Simulation summary

HfTaWSn in Pm, no. 6; PET-OMat-S (machine-learned potential); HfW2Sn–HfTa2Sn mixing energy (P21/m endmembers as reference) -35.05 meV/atom